Calculated properties

r2SCAN+rVV10 gives the reaction Mo(PhEt)* + H2 → MoH(PhEt·H)* on AlN(0001), with NH2 on three in four of the top Al atoms and NH3 on the rest, carrying the product of Mo(PhEt)2 → Mo(PhEt)* + PhEt (1.00 nm² cell) (remark: its electronic state is in doubt; the path runs on past a lower product; the polar slab has an unscreened field; the precursor's own reaction is doubtful; the reference surface relaxed to a lower form) a length of the new H-C bond in the product of 1.29 Å and a length of the new Mo-H bond in the product of 1.75 Å. r2SCAN+rVV10 gives the reaction O-H* + Mo(PhEt)2 → O-Mo(PhEt)(PhEt·H)* (Mo(PhEt)2 = bis(ethylbenzene)molybdenum) on amorphous MoO$_{3}$ with 4.1 × 10¹⁴ OH/cm² (model of Mo native oxide) (1.46 nm² cell) (remark: one patch of a glass that a learned potential made; other bonds change too) a length of the new H-C bond in the product of 1.10 Å and a length of the new Mo-O bond in the product of 2.02 Å. r2SCAN+rVV10 gives the reaction O-H* + Ru(C6H6)(chd) → O-Ru(C6H6)(chd·H)* (Ru(C6H6)(chd) = (benzene)(1,3-cyclohexadiene)ruthenium) on monoclinic ZrO$_{2}$($\bar{1}$11), hydroxylated (4.5 bridging OH per nm²) (1.33 nm² cell) a length of the new H-C bond in the product of 1.09 Å and a length of the new Ru-O bond in the product of 2.29 Å. r2SCAN+rVV10 predicts that the reaction N-H* + Ru(PhEt)(Et-chd) → N-Ru(Et-chd)(PhEt·H)* (Ru(PhEt)(Et-chd) = (1-ethyl-1,4-cyclohexadiene)(ethylbenzene)ruthenium) on amorphous Si$_{2}$N$_{2}$O surface model with NH$_{2}$, OH and NH groups at respective areal densities of 1.7, 3.4 and 3.4 nm⁻² (1.18 nm² cell) (remark: its edge-sharing tetrahedra may be unusually reactive; one patch of a glass that a learned potential made; the slab has a lower form) has a length of the new H-C bond in the product of 1.19 Å and a length of the new Ru-N bond in the product of 2.23 Å. r2SCAN+rVV10 predicts that the reaction O-H* + Ru(dmbd)(CO)3 → O-Ru(CO)3(dmbd·H)* (Ru(dmbd)(CO)3 = tricarbonyl(2,3-dimethylbutadiene)ruthenium) on hydroxylated rutile SnO$_{2}$(110) with terminal and bridging OH at 4.7 and 4.7 per nm² respectively (1.29 nm² cell) (remark: other bonds change too; sensitive to the slab's thickness) has a length of the new H-C bond in the product of 1.08 Å and a length of the new Ru-O bond in the product of 2.21 Å. r2SCAN+rVV10 gives the reaction Ge-H* + Ru(tmm)(CO)3 → Ge-Ru(CO)3(tmm·H)* (Ru(tmm)(CO)3 = tricarbonyl(trimethylenemethane)ruthenium) on Ge(100)-(2×1), with one H on each dimer atom (1.28 nm² cell) a length of the new H-C bond in the product of 1.09 Å and a length of the new Ru-Ge bond in the product of 2.68 Å. r2SCAN+rVV10 gives the reaction Si-H* + Ru(dmbd)(CO)3 → Si-Ru(CO)3(dmbd·H)* (Ru(dmbd)(CO)3 = tricarbonyl(2,3-dimethylbutadiene)ruthenium) on H–Si(110) (every top-layer Si singly H-terminated) (1.25 nm² cell) a length of the new H-C bond in the product of 1.14 Å and a length of the new Ru-Si bond in the product of 2.64 Å. r2SCAN+rVV10 gives the reaction Mo(C6H6)* + H2 → MoH(C6H6·H)* on amorphous WO3 with 4.1 OH per nm² (a model of tungsten's native oxide), carrying the product of Mo(C6H6)2 → Mo(C6H6)* + C6H6 (1.46 nm² cell) (remark: one patch of a glass that a learned potential made; the path runs on past a lower product; the precursor's own reaction is doubtful; the reference surface relaxed to a lower form; the surface rearranged as it relaxed) a length of the new H-C bond in the product of 1.09 Å and a length of the new Mo-H bond in the product of 1.72 Å. r2SCAN+rVV10 gives the reaction N-H* + Ru(C6H6)(chd) → N-Ru(C6H6)(chd·H)* (Ru(C6H6)(chd) = (benzene)(1,3-cyclohexadiene)ruthenium) on β-Si3N4(0001) with 6.0 OH and 6.0 NH per nm² (1.50 nm² cell) (remark: other bonds change too; the path runs on past a lower product; the slab has a lower form) a length of the new H-C bond in the product of 1.09 Å and a length of the new Ru-N bond in the product of 2.45 Å.